DFT results

In2Ga2SbBi3 (Pm) (-3.6% biaxial strain in the (001) plane, other dimensions held) was studied in DFT-PBEsol (remark: doubtful), where its density of states within about 0.2 eV of the Fermi level equals 0.298 states/eV per atom.
Within PBE+D3(BJ), PtNiTe2 (R3m) (+1% biaxial strain in the (0001) plane, other dimensions held) is found to have a density of states within about 0.2 eV of the Fermi level of 0.525 states/eV per atom, a mean Fermi velocity of 6.848 10⁵ m/s, an energy relative to the unstrained cell of 2.718 meV/atom and a mean in-plane stress, positive in tension of 2.104 GPa.
orthorhombic La$_2$PtSi$_6$ (Amm2, No. 38) ((001)-plane biaxial strain: -0.8%) was studied in DFT-PBE, where its density of states within about 0.2 eV of the Fermi level equals 0.340 states/eV per atom.
cubic antiperovskite CMgNi$_3$ was studied in DFT-PBE, where its density of states within about 0.2 eV of the Fermi level equals 0.882 states/eV per atom, its shear modulus (Hill average) equals 58.03 GPa, its Young's modulus (Hill average) equals 156.7 GPa, its elastic constant C11 equals 316.4 GPa, its elastic constant C12 equals 103.3 GPa and its elastic constant C44 equals 37.69 GPa.
Within DFT (r2SCAN), tetragonal CsN$_2$ (I4/mmm, No. 139) (cell parameters taken from CsO$_2$) is found to have a density of states within about 0.2 eV of the Fermi level of 0.588 states/eV per atom and a mean Fermi velocity of 4.075 10⁵ m/s.
Within rVV10, trigonal MoS$_6$TaW (P3m1, No. 156) (+1.5% (0001) biaxial strain, out-of-plane dimension fixed) is found to have a density of states within about 0.2 eV of the Fermi level of 0.289 states/eV per atom, an energy relative to the unstrained cell of 6.971 meV/atom and a mean in-plane stress, positive in tension of 3.780 GPa.
rhombohedral Co$_2$IrRh (R$\bar{3}$m, No. 166) (shear strain of +1.5% between the [0001] and [1$\bar{1}$00] directions) was studied in DFT-PBEsol, where its density of states within about 0.2 eV of the Fermi level equals 1.389 states/eV per atom, its mean Fermi velocity equals 3.567 10⁵ m/s, its spin polarisation near the Fermi level equals -17.39 %, its largest spin moment on one atom equals 1.743 μB, its energy relative to the unstrained cell equals 1.011 meV/atom and its shear stress equals 1.780 GPa.
Within DFT-PBEsol, rhombohedral C$_2$HfN$_3$Nb$_4$ (R3m, No. 160) is found to have a density of states within about 0.2 eV of the Fermi level of 0.328 states/eV per atom.
cubic Cs$_2$F$_6$NiTl (Fm$\bar{3}$m, No. 225) (under 10 GPa) was studied in DFT-PBEsol, where its density of states within about 0.2 eV of the Fermi level equals 0.142 states/eV per atom, its spin polarisation near the Fermi level equals 97.35 % and its largest spin moment on one atom equals 1.078 μB.
Mn3Fe3GaGe (P4mm) (+2.25% biaxial strain in the (001) plane) was studied in DFT-PBE, where its density of states within about 0.2 eV of the Fermi level equals 0.791 states/eV per atom, its spin polarisation near the Fermi level equals 24.32 %, its largest spin moment on one atom equals 2.123 μB, its energy relative to the unstrained cell equals 5.077 meV/atom and its mean in-plane stress, positive in tension equals 2.484 GPa.
MoFeGa (I4mm) (+1.2% uniaxial strain along [001]) was studied in AM05 (remark: doubtful), where its density of states within about 0.2 eV of the Fermi level equals 0.713 states/eV per atom, its mean Fermi velocity equals 3.073 10⁵ m/s, its energy relative to the unstrained cell equals 0.476 meV/atom and its uniaxial stress, positive in tension equals 1.325 GPa.
trigonal AlIn$_2$NSb$_2$ (P3m1, No. 156) (under 2 GPa) was studied in DFT-PBEsol, where its density of states within about 0.2 eV of the Fermi level equals 0.218 states/eV per atom.
Within DFT-PBE, SnAl2 (Immm) (+1.6% biaxial strain in the (010) plane) is found to have a density of states within about 0.2 eV of the Fermi level of 0.470 states/eV per atom, a mean Fermi velocity of 13.67 10⁵ m/s and a mean in-plane stress, positive in tension of 1.225 GPa.
Al2P3 (C2/m) was studied in TPSS, where its density of states within about 0.2 eV of the Fermi level equals 0.142 states/eV per atom.
TiW2CN2 (Amm2) was studied in DFT (LDA) (remark: doubtful), where its density of states within about 0.2 eV of the Fermi level equals 0.070 states/eV per atom.
hexagonal CuSn (P6/mmm, No. 191) was studied in DFT (LDA), where its density of states within about 0.2 eV of the Fermi level equals 0.381 states/eV per atom.
Within DFT-PBEsol, shandite-type Ni3Sn2S2 (R-3m) (at 20 GPa) is found to have a density of states within about 0.2 eV of the Fermi level of 0.440 states/eV per atom.
cubic Cl$_3$HgK (Pm$\bar{3}$m, No. 221) (cell parameters taken from KCdCl$_3$) was studied in vdW-DF-cx, where its density of states within about 0.2 eV of the Fermi level equals 0.046 states/eV per atom.
Within DFT (LDA), cubic CoMoSi (F$\bar{4}$3m, No. 216) (remark: doubtful: the smearing may have much effect on the result) is found to have a density of states within about 0.2 eV of the Fermi level of 1.544 states/eV per atom and a largest spin moment on one atom of 0.000 μB.
Within PBE+D3, rhombohedral Bi$_3$Sn$_5$ (R3m, No. 160) is found to have a density of states within about 0.2 eV of the Fermi level of 0.499 states/eV per atom.
Within revPBE, rhombohedral C$_2$CrNb (R$\bar{3}$m, No. 166) is found to have a density of states within about 0.2 eV of the Fermi level of 0.516 states/eV per atom, a mean Fermi velocity of 3.748 10⁵ m/s, a spin polarisation near the Fermi level of 29.99 % and a largest spin moment on one atom of 1.647 μB.
Within RPBE, Cu (Fm-3m) is found to have a density of states within about 0.2 eV of the Fermi level of 0.320 states/eV per atom and a mean Fermi velocity of 10.51 10⁵ m/s.
rhombohedral Ag$_4$GaInLa$_2$ (R$\bar{3}$m, No. 166) was studied in DFT (LDA), where its density of states within about 0.2 eV of the Fermi level equals 0.371 states/eV per atom.
Within DFT-PBEsol, orthorhombic Cd$_2$InN (Cmcm, No. 63) is found to have a density of states within about 0.2 eV of the Fermi level of 0.265 states/eV per atom.
Within DFT-PBE, CuIn2 (Amm2) (at 0.5 GPa) is found to have a density of states within about 0.2 eV of the Fermi level of 0.394 states/eV per atom.
rhombohedral Nb$_3$Sn$_2$V$_3$ (R32, No. 155) ((0001)-plane biaxial strain: -0.8%) was studied in DFT (LDA), where its density of states within about 0.2 eV of the Fermi level equals 1.421 states/eV per atom, its energy relative to the unstrained cell equals 1.738 meV/atom and its mean in-plane stress, positive in tension equals -1.609 GPa.
Within DFT-PBEsol, tetragonal Al$_4$Ce (I4/mmm, No. 139) is found to have a density of states within about 0.2 eV of the Fermi level of 1.482 states/eV per atom, a spin polarisation near the Fermi level of 48.54 % and a largest spin moment on one atom of 0.553 μB.
Within DFT (LDA), orthorhombic CoO$_4$V (Cmmm, No. 65) ((100)-plane biaxial strain: +2%) is found to have a density of states within about 0.2 eV of the Fermi level of 0.584 states/eV per atom.
A free-standing 2D crystal of S$_5$Te$_3$W$_4$ (in-plane strain: +1.5%, biaxial) was studied in WC, where its density of states within about 0.2 eV of the Fermi level equals 0.199 states/eV per atom.
Within DFT-PBE, FePtNi6 (Pmm2) (-1.5% biaxial strain in the (001) plane, other dimensions held) is found to have a density of states within about 0.2 eV of the Fermi level of 1.257 states/eV per atom, a spin polarisation near the Fermi level of -71.36 %, a largest spin moment on one atom of 2.895 μB, an energy relative to the unstrained cell of 7.860 meV/atom and a mean in-plane stress, positive in tension of -7.330 GPa.
Within DFT-PBEsol, orthorhombic Ag$_5$AuIn$_2$ (C222, No. 21) (uniaxial strain ∥ [010]: +1.6%, transverse dimensions constant) (remark: doubtful: the k-mesh, or the interpolation on it, may be too coarse) is found to have a density of states within about 0.2 eV of the Fermi level of 0.295 states/eV per atom.
orthorhombic Ag$_6$InSn (Pmm2, No. 25) (+1.5% (100) biaxial strain, out-of-plane dimension fixed) was studied in DFT-PBEsol, where its density of states within about 0.2 eV of the Fermi level equals 0.312 states/eV per atom.